Computed values

At the rev-vdW-DF2 level, tmm adsorbed on Ru(10-11) (tmm: trimethylenemethane) shows a closest C(ads)–Ru(surf) contact of 2.15 Å and a longest carbon-carbon bond length in the adsorbate of 1.47 Å.